Calculated properties

C₄H₈N₁₂O₆ [P2₁/c] | DFT-LDA | calculated min. direct gap 1.852 eV
Pb₅Ge₄Si₇ [Pm] | vdW-DF-C09 (remark: doubtful: it includes the strain energy of another functional's geometry) | heat of formation 0.30 eV/atom